Simulation summary

Calculations on Zr2SSeTe2 (Pm, monoclinic) with HSE06+D3(BJ) (remark: doubtful: it includes the strain energy of another functional's geometry) yield a ΔH_f of -1.35 eV atom⁻¹.
With hybrid DFT (HSE06), we obtain for Zr3Fe2Au (P4/mmm) (remark: doubtful: it includes the strain energy of another functional's geometry) a ΔH_f of 0.03 eV atom⁻¹.